Computed values

With PBEsol, we obtain for Ca2PI in R-3m (-2.4% biaxial strain in the (11-20) plane) a perpendicular strain ε⊥ along the (112̄0) normal of 1.400 %.
With PBEsol, we obtain for wurtzite zinc monosulfide (-3% biaxial strain parallel to (112̄0)) a perpendicular strain ε⊥ along the (112̄0) normal of 2.988 %.
With PBEsol, we obtain for trigonal AlBP₂ in P3m1, #156 (+0.5% biaxial strain parallel to (112̄0)) a perpendicular strain ε⊥ along the (112̄0) normal of -0.226 %.
With PBEsol, we obtain for AlB2-type niobium diboride in P6/mmm, #191 (-1% biaxial strain parallel to (112̄0)) a perpendicular strain ε⊥ along the (112̄0) normal of 0.515 %.